formula, system, theory, remark, quadrupole coupling C_Q of ¹⁷O [MHz]
amorphous InGaZnO4 of low density (5.53 g/cm³), "O atom (bonded to 1 Ga and 2 Zn; to 1 Ga and 3 Zn without the defect; 3.02 Å from the defect) at an O vacancy holding one H (charge +1; as H on metal; the missing O was bonded to 1 Ga and 3 Zn; nearest metals Ga at 1.9 Å, Zn at 2.1 Å, Zn at 2.7 Å, Zn at 3.3 Å and Zn at 3.4 Å)", HSE06 on r2SCAN geometries, such values missed their lab check; a learned potential made the glass, 3.80